Crystal & Symmetry & System & Functional & Result \\
\hline
Nb₂Se₃Te & - & two-dimensional structure, +1% biaxial strain in its plane & CHGNet 0.3.0 (machine-learned potential) & energy difference ΔE with respect to the unstrained lattice 1.493 meV/atom; average in-plane stress σ2D (+ tensile, − compressive) 0.679 N/m \\
SrPt2As2 & P4/nmm & -3% biaxial strain in the (001) plane & MACE-MPA-0 (machine-learned potential) & energy difference ΔE with respect to the unstrained lattice 10.86 meV/atom; half-trace of the in-plane stress tensor (compression negative) -2.868 GPa \\
Ge₃Si₅ & Cm & -1.5% biaxial strain in the (100) plane & r²SCAN & energy difference ΔE with respect to the unstrained lattice 6.146 meV/atom; half-trace of the in-plane stress tensor (compression negative) -2.918 GPa \\
calcite-type NaNO₃ & - & +0.75% biaxial strain in the (0001) plane & GGA-PBE & energy difference ΔE with respect to the unstrained lattice 0.090 meV/atom; half-trace of the in-plane stress tensor (compression negative) 0.430 GPa \\
TaNbP₂ & Imm2 & +0.5% uniaxial strain along [010] & MACE-MPA-0 (machine-learned potential) & energy difference ΔE with respect to the unstrained lattice 0.358 meV/atom; uniaxial stress (tension positive) 1.481 GPa \\
In₂GeSiO₇ & Cm & -1.6% biaxial strain in the (100) plane & GGA-PBEsol & energy difference ΔE with respect to the unstrained lattice 3.989 meV/atom; half-trace of the in-plane stress tensor (compression negative) -3.048 GPa \\
NbAs & I4₁md & +2.4% uniaxial strain along [001] & SevenNet-l3i5 (machine-learned potential) & energy difference ΔE with respect to the unstrained lattice 3.538 meV/atom; uniaxial stress (tension positive) 2.615 GPa \\
ZrO2 & P42/nmc & -3.6% biaxial strain in the (110) plane & MACE-MPA-0 (machine-learned potential) & energy difference ΔE with respect to the unstrained lattice 41.68 meV/atom; half-trace of the in-plane stress tensor (compression negative) -17.11 GPa \\
MgZnO₂ & R3m & -2.4% biaxial strain in the (0001) plane & revPBE+D3 & energy difference ΔE with respect to the unstrained lattice 10.05 meV/atom; half-trace of the in-plane stress tensor (compression negative) -5.495 GPa \\
WMoS₃Se & P3m1 & -1% biaxial strain in the (0001) plane & SevenNet-l3i5+D3(BJ) (machine-learned potential) & energy difference ΔE with respect to the unstrained lattice 2.873 meV/atom; half-trace of the in-plane stress tensor (compression negative) -2.602 GPa \\
wurtzite GaN & P63mc & +2% biaxial strain in the (0001) plane & GFN1-xTB (tight binding) & energy difference ΔE with respect to the unstrained lattice 6.690 meV/atom; half-trace of the in-plane stress tensor (compression negative) 3.980 GPa \\
Mg₆SnZnSe₈ & C2/m & -2% biaxial strain in the (001) plane & GGA-PBE & energy difference ΔE with respect to the unstrained lattice 6.669 meV/atom; half-trace of the in-plane stress tensor (compression negative) -2.512 GPa \\
Bi2Se2Te & - & sheet, +2% biaxial strain in its plane & DFT-LDA & energy difference ΔE with respect to the unstrained lattice 5.739 meV/atom; average in-plane stress σ2D (+ tensile, − compressive) 1.511 N/m \\
GeSiO₄ & Cmmm & +3% shear strain between [001] and [010] & GGA-PBE & energy difference ΔE with respect to the unstrained lattice 3.692 meV/atom; shearing stress 4.447 GPa \\
MgPbZr₂S₆ & Pmm2 & -0.5% biaxial strain in the (100) plane & PET-OMAD-S (machine-learned potential) & energy difference ΔE with respect to the unstrained lattice 0.412 meV/atom; half-trace of the in-plane stress tensor (compression negative) -0.381 GPa \\
GeSiN₂O & Cm & -0.8% biaxial strain in the (100) plane & PET-MAD-S 1.6+D3(BJ) (machine-learned potential) & energy difference ΔE with respect to the unstrained lattice 1.456 meV/atom; half-trace of the in-plane stress tensor (compression negative) -2.285 GPa \\